DFT results

## SnO2 (100) covered by BaO (100)
r2SCAN+rVV10 with HSE06 band edges results
valence band offset of BaO with respect to SnO2: 2.75 eV
conduction band offset of BaO with respect to SnO2: 3.12 eV

## BaPd (111)/MgNb2O6 (100) interface
r2SCAN+rVV10 results
d_min (film–substrate): 2.53 Å
interface dipole: 0.08 eV